First-principles data

Q: What does PBEsol on HSE06 geometries give for the nitrogen–tantalum complex (N_O–Ta_Hf) in polar orthorhombic HfO2 in #29 (charge +1, spin 1/2, on the O site with 3 Hf at a mean 2.10 Å, about C1 symmetry, nucleus: Hf with 6 O at 2.03 to 2.24 Å and 1 N at 2.26 Å, 2.26 Å from the atom with the most spin) (remark: the electron may be partly the host's own)?
A: The net spin within the atom's Voronoi cell is -0.005 electrons.